At the r2SCAN+rVV10 level, RbTl$_{3}$IBr$_{3}$ (space group Pm-3m) shows a D$_{calc}$ of 5.73 g/cm3 and a cohesive energy (E$_{coh}$) of 2.84 eV/atom.